Calculated properties

## tetragonal TiCo4Ge3 (space group #139)
DFT-PBEsol results
bulk modulus K: 183 GPa